Relaxed structures from a DFT study of the gas-phase abstraction HfI4 + GeH3 → HfI3 + GeH3I

They can include metastable forms and fragments. Learned potentials proposed many of the starting structures.

The reactants' complex (1 Ge, 3 H, 1 Hf and 4 I atoms, doublet), relaxed in ωB97X-D3(BJ):
9
pbc="F F F"
Hf 0.763 0.905 0.776
I -0.524 -0.585 2.563
I -0.833 2.455 -0.679
I 2.197 2.601 2.234
I 2.561 -0.436 -0.652
Ge -0.857 -1.016 -0.873
H -0.569 -0.706 -2.348
H -2.333 -0.785 -0.525
H -0.404 -2.433 -0.496
